Simulation summary

monoclinic HfO₂, O self-interstitial adjacent to an O self-interstitial (Oᵢ–Oᵢ), charge -2, atom: O with 3 Hf at 2.06 to 2.28 Å and 4 O at 2.39 to 2.61 Å, 2.4 Å from the defect
functional: r²SCAN ΔSCF
remark: such values missed their lab check
O 1s binding energy shift with respect to the corresponding site in the pristine bulk: -1.06 eV
ΔEB(O 1s) relative to the perfect-crystal O site average: -1.30 eV
initial-state O 1s binding-energy shift with respect to the corresponding site in the pristine crystal: -0.90 eV
final-state relaxation contribution to the O 1s BE shift from the perfect-lattice value at the same site: -0.16 eV

a-InGaZnO₄ (cooling rate 270 K/ps), Zn atom (bonded to 4 O; 3.92 Å from the defect) at an O vacancy holding one H (charge +1; as H on metal; the missing O was bonded to 1 In, 1 Ga and 2 Zn; nearest metals Ga at 1.9 Å, Zn at 2.4 Å, Zn at 2.5 Å, In at 2.8 Å and Ga at 3.3 Å)
functional: DFT (r2SCAN)
remark: such values missed their lab check; a learned potential made the glass
QCC C_Q for Zn-67: -25.1 MHz
electric field gradient asymmetry parameter: 0.58

Si (Fd-3m) with B on 1.85% of the Si sites (9.2×10²⁰ cm⁻³), periodic array of neutral dopants, at the undoped r2SCAN lattice, no spin-orbit coupling
functional: TASK on r²SCAN geometries
remark: the same calculation in HSE06 missed its lab check
computed band gap change of the undoped host at the same hole concentration in a jellium background: 0.020 eV
optical effective mass m*_opt of the dopant-free host with as many holes and a uniform neutralizing background: 0.339 m0
unscreened plasma energy of the pristine host with as many holes and a uniform compensating background charge: 1.93 eV

c-Si, S on a lattice site adjacent to Cl in an interstitial position (S_{Si}–Clᵢ), total magnetization (μB): 0 for q = +1, 1 for q = 0
functional: hybrid DFT (HSE06)
remark: it has rearranged away from the named sites; from an extrapolated curve; such values missed their lab check
ΔE_rel at q = 0, initial geometry q = +1: 0.25 eV

gaseous Ti(NMe2)3(NC4H8), NC4H8: pyrrolidino
functional: PBE0-D3(BJ)
total dipole moment: 0.29 D
E_HOMO: -5.76 eV
computed ΔE_HOMO-LUMO: 5.33 eV
zero-point vibrational energy: 953.6 kJ mol⁻¹
S° at T = 298 K: 640 J/(mol K)
harmonic IR peak position of the most intense band: 2963 1/cm

TiSi [Pnma], Fᵢ diffusion, along [001], the slowest diffusion direction
functional: r²SCAN + harmonic transition-state theory
remark: not checked against measurements; most of the impurity would be trapped at vacancies, so a measured diffusivity would be lower
log₁₀[D(100 °C)/(m² s⁻¹)]: -27.0
log₁₀[D(400 °C)/(m² s⁻¹)]: -17.6
log₁₀[D(800 °C)/(m² s⁻¹)]: -13.3
activation energy for diffusion from the Arrhenius slope at 400 °C: 1.55 eV
log₁₀ of the diffusivity prefactor in m²/s at 400 °C: -6.1

amorphous HfSiO4, reaction Si-O + H2 → Si-H + H-O of one molecule with one Si-O bond, at one 1.65 Å bond picked as typical, with the attacked Si bonded to 4 O, and the leaving O to 1 Si and 2 Hf at angles of 95° and 127° to the bond
functional: r²SCAN+rVV10
remark: a learned potential made the glass; a higher saddle may lie on the way
computed supercell bandgap at the Γ point in the transition state: 4.66 eV

aluminum- and germanium-doped Pca2_1 Hf₀.₅Zr₀.₅O₂ with the two dopants on 12.5% and 6.25% of the cation sites respectively and 3.12% of the O sites vacant for charge compensation, stress-free, Hf₁₃Zr₁₃Al₄Ge₂O₆₂ SQS supercell, one configuration
functional: r²SCAN+rVV10
remark: not checked against measurements; the polar phase is strongly distorted
mean electronic dielectric constant: 4.59

amorphous indium zinc oxide (In:Zn = 5:1 in atomic ratio) with interstitial hydrogen, 174-atom cell, configuration 2
functional: DFT (r2SCAN)
remark: a learned potential made the glass; not checked against measurements; the RPA puts such levels lower in energy
E_CBM − ε(+1/-1) for the lowest-energy site at each q (hydride only at q = -1): -1.49 eV

decomposition of chemisorbed or physisorbed SiHCl₃ to surface-bound SiCl₃ and H on Co/Si-terminated CoSi₂(110)
functional: RPBE//rev-vdW-DF2
remark: it probably has a faster way to split; no saddle was found on the path; the reactant is unbound in this method, so this means little; the top lies below the separated reactants or products
E_max(proposed path) − E(adsorbed reactant): -0.11 eV

dissociative electron capture by gaseous GeH₃I to give GeH₂I + H⁻
functional: PBE0-D3(BJ)//ωB97X-D3(BJ)
remark: not checked against measurements
thermochemical threshold at 0 K: 2.71 eV

the reaction CHOH* → CH* + OH* on Al/Ir-terminated IrAl(110)
functional: optB88-vdW//rev-vdW-DF2
remark: the same calculation in rev-vdW-DF2 missed its lab check
activation energy (Ea) relative to the adsorbed reactant state: 0.40 eV

Ta2C [P-3m1], W migration by the interstitial mechanism
functional: DFT (r2SCAN)
remark: not checked against measurements
in-plane migration barrier, (001) plane: 2.76 eV
upper limit on the migration energy for diffusion in all three dimensions: 3.54 eV
transition-state solution energy of W, highest saddle, vs. elemental bulk W: 11.11 eV

amorphous In-Ga-Zn oxide (In:Ga:Zn = 5:1:6), O atom (bonded to 1 Ga and 3 Zn; 3.43 Å from the defect) at an O vacancy holding one H (charge +1; as H on metal; the missing O was bonded to 2 In and 2 Zn; nearest metals Zn at 2.0 Å, In at 2.2 Å, Zn at 2.2 Å, In at 2.3 Å and Ga at 3.7 Å)
functional: DFT (r2SCAN)
remark: not checked against measurements; a learned potential made the glass; without the cell's charged background, about 0.2 eV higher per unit of positive charge; with the core hole its sign may differ
O 1s binding energy shift in the initial-state approximation, relative to the O mean in the pristine film: 0.08 eV
defect-induced initial-state shift in the O 1s binding energy of the same atom: -0.07 eV

clean (0001) surface of ruthenium, reacted PCl3 (split into P (on Ru) and 3 × Cl (on Ru)), surface coverage 0.99 nm⁻²
functional: r²SCAN on r²SCAN+rVV10 geometries
remark: other products may be lower
work function after adsorption: 4.99 eV

the reaction SiH3SiH2* → SiH3* + SiH2* on Ni(111)
functional: rev-vdW-DF2
remark: this method missed its lab check; the path may rise further; a lower path, on which other bonds change too, may exist; only an estimate, as no saddle converged; further bonds break past the saddle
activation energy (Ea) relative to the adsorbed reactant state: 0.50 eV